{"compound": "tetragonal FeCu4S4", "space_group": "I-42m", "method": "HSE06", "calculated band gap [eV]": 0.00}
{"compound": "Sn2TeSe6", "system": "isolated sheet", "method": "r²SCAN+D3(BJ)", "ionization energy [eV]": 5.80}
{"compound": "rhombohedral Sr3Sn2GeF18", "space_group": "R32", "method": "GAM", "formation energy [eV/atom]": -3.13}
{"compound": "KHS", "space_group": "R3m", "system": "Rb substituting for K, 1 in 12", "method": "PBEsol", "substitution energy [eV]": 0.05}
{"compound": "platinum pernitride", "system": "(001) slab, slab thickness of about 12 Å", "method": "HSE06", "calculated band gap [eV]": 0.00}
{"compound": "cubic TiPdNiAl", "space_group": "F-43m", "method": "EAM (force field)", "volume [Å³/atom]": 15.4}
{"compound": "cubic AuAl7", "space_group": "Fm-3m", "system": "substitutional In on the Al site (next to 12 Al), site fraction 1/56", "method": "SevenNet-0 (machine-learned potential)", "substitution energy [eV]": 0.79}
{"compound": "BaPd4BiP2", "space_group": "P4/mmm", "system": "neutral P vacancy, 32-atom cell", "method": "r2SCAN", "mean outward shift of the defect site's first shell of neighbours [Å]": -0.067, "largest shift of a host atom [Å]": 0.082}